Computed values

formula; symmetry; system; theory; remark; magnetic moment per atom [Bohr magnetons per atom]; observed
orthorhombic RuCoNi₃Al₅; Amm2; +3% uniaxial strain along [010]; GGA-PBE; -; 0.08; -
rhombohedral La₂FeAlO₆; R3̄; -; r²SCAN+rVV10; not the ground state; 0.50; -
monoclinic Ni₃Fe; C2/m; -; DFT-LDA; -; 1.12; Ni3Fe (Cu3Au type, Pm-3m): saturation moment per atom = 1.2 μB (ordered, approximate)
LiFeF4; I41/amd; -; r²SCANh; not the ground state; 0.83; -
orthorhombic VNbO₄; Cmmm; +1% biaxial strain in the (001) plane; GGA-PBEsol; -; 0.30; -
hexagonal YZr₂Co₁₃C₂; P6/mmm; -; GGA-PBE; -; 0.60; -
orthorhombic NbMnBC; Pnma; -; GGA-PBE; -; 0.00; -
orthorhombic Cr₂OSeI₂; Pmm2; -; optB88-vdW; -; 1.00; -